First-principles data

crystal & space group & system & method & computed smallest direct gap [eV] & experimental value \\
\hline
GaSc3N4 & Pm & - & DFT (PBE) & 1.343 & - \\
wurtzite AlN & P63mc & -2.4% biaxial strain in the (10-10) plane & DFT (PBEsol) & 4.236 & unstrained AlN (wurtzite, P63mc): band gap = 6.2 eV (300 K, direct) \\